Within r2SCAN+rVV10, 7.5 HF nm⁻² on initially bare hexagonal La2O3(0001) (1.20 nm² surface cell) (remark: a rebuilt layer, which a real surface needn't reach; from a provisional projection) is found to have a mean fluorine–lanthanum ICOHP for added fluorine that is 4-fold coordinated by lanthanum and sits over 0.6 Å below at least one of those atoms of -2.34 eV and a mean F–La bond index ICOBI for added F located more than 0.6 Å below the topmost of its 4 bonded La of 0.24.